* MnWB4 in P21/m, no. 11: r2SCAN-L (remark: doubtful: it includes the strain energy of another functional's geometry) mixing energy relative to MnB2 and WB2 in the R-3m structure 31.73 meV atom⁻¹